First-principles data

With r2SCAN meta-GGA, we obtain for a neutral indium monovacancy (V_In) in Mg₆LaIn₂ in #123 (calculated in a cell of 36 atoms) a near-Fermi-level density of states (DOS, window half-width ≈ 0.4 eV) of 0.420 states/eV per atom.

Calculations on Ta2Sn in I4/mmm with TM yield a near-Fermi-level density of states (DOS, window half-width ≈ 0.2 eV) of 0.444 states/eV per atom and an avg. Fermi velocity vF of 4.997 10⁵ m/s.

Calculations on the (010) surface plane of TiCo in #62 (12.2 Å slab) with HSE06 hybrid DFT yield a workfunction of 4.4 eV.

Calculations on SrVSbO6 in Cm with MS2 yield an enthalpy of formation of -2.3 eV per atom.

Calculations on a two-dimensional crystal of ordered Hf₀.₇₅Ti₀.₂₅Bi in #59 (2-layer stack) with DFT-LDA (remark: doubtful) yield a near-Fermi-level density of states (DOS, window half-width ≈ 0.2 eV) of 0.646 states/eV per atom.

With PBEsol+DMFT, we obtain for a substitutional boron impurity at the sulfur site (B_S) (6-fold site) in V₃S₄ (trivanadium tetrasulfide) in #176 (1 of 16 replaced) a maximum PM-phase persistent d-shell moment of 0.711 Bohr magnetons and a max. d-shell μ_inst of 1.985 Bohr magnetons.

Calculations on the neutral magnesium self-interstitial (Mgᵢ) in ordered Mg₀.₂Hg₀.₈Te in #8 (30-site supercell, all Δμ = 0 relative to the elemental phases) with r2SCAN+SOC (remark: doubtful: it includes the strain energy of another functional's geometry) yield a formation energy E_f of 0.6 eV.

With DFT-LDA, we obtain for a (100) slab of Sc₅HfN₄ (≈13-Å-thick layer, indices in the ordered crystal's lattice basis) a workfunction of 2.3 eV.

Calculations on a substitutional tungsten impurity at the molybdenum site (W_Mo) (6-fold site) in Mo₃C₂Si in #194 (1 of 24 replaced) with r2SCAN meta-GGA (remark: doubtful: the cells may differ in a second way, such as a distortion that only some of them made, so their differences needn't come from the stated change) yield a substitution energy E_sub of 0.2 eV.

Calculations on the (100) surface plane of BaBF₅ in #31 (12.4 Å slab) with PBEsol+D3 yield an ionization energy of 7.9 eV.

Calculations on Mn₃Fe₂Co₆Ge in #44 with PET-OMat-S (machine-learned potential) yield a polycrystalline transverse sound velocity of 3.293 km s⁻¹ and a Debye temperature from elastic constants of 480.4 K.

With r2SCAN+rVV10, we obtain for a neutral germanium-on-chlorine antisite defect (Ge_Cl) (site 2 of 2) in Li₂PbGeCl₆ in #146 (40-site supercell, all Δμ = 0 relative to the elemental phases) a formation energy E_f of 4.5 eV.